DFT results

formula, space group, system, functional, ⟨dNN⟩ [angstrom], geometric slab thickness excluding atomic radii [angstrom], min. internuclear distance [angstrom]
baddeleyite-type TiO2, P21/c, "(001) surface, 7.4 Å film", DFT (PBEsol), 1.829, 6.795, 1.785